{"formula": "K2Ni2CoF9", "sg": "Cmmm", "xc": "r2SCAN+U", "formation energy from the elements [eV per atom]": -2.51}
{"formula": "SnCl2F2", "sg": "I4/mmm", "xc": "r2SCAN+rVV10", "formation energy from the elements [eV per atom]": -1.95}